Computed values

| crystal | case | functional | remark | result |
|---|---|---|---|---|
| amorphous InGaZnO4 | O atom (neighbours Ga at 1.91 Å (which has 5 O), In at 2.11 Å (5 O), In at 2.15 Å (6 O); 2.41 Å from the defect) at an O vacancy (charge 0; the missing O was bonded to 1 In and 3 Ga; nearest metals Ga at 1.8 Å, Ga at 2.3 Å, Ga at 2.3 Å, In at 2.4 Å and Ga at 3.6 Å), 1 eV broadening, energy scale calibrated to ZnO's measured peak | r2SCAN with half a core hole | not checked against measurements; a learned potential made the glass; it may ionize in a larger cell | O K-edge absorption cross section at the 1st of 5 peaks 0.91 Mb; X-ray absorption cross-section σ at the 2nd of 5 O K-edge peaks 0.87 Mb; peak absorption cross section σ_peak at the oxygen K edge (3rd peak out of 5) 0.93 Mb; O K-edge XAS peak cross-section (peak 4 of 5) 0.70 Mb; O K-edge XAS peak cross-section (peak 5 of 5) 0.42 Mb |
| amorphous multicomponent oxide with In, Ga and Zn cations in a mole ratio of 4:2:3 | O atom (neighbours Zn at 1.94 Å (which has 4 O), In at 2.09 Å (6 O), In at 2.15 Å (6 O), Zn at 2.17 Å (5 O)), pristine, quenched model 2, 1 eV broadening, energies calibrated against the measured ZnO peak | r2SCAN with half a core hole | not checked against measurements; a learned potential made the glass | O K-edge absorption cross section at the 1st of 3 peaks 0.88 Mb; X-ray absorption cross-section σ at the 2nd of 3 O K-edge peaks 1.02 Mb; peak absorption cross section σ_peak at the oxygen K edge (3rd peak out of 3) 0.95 Mb |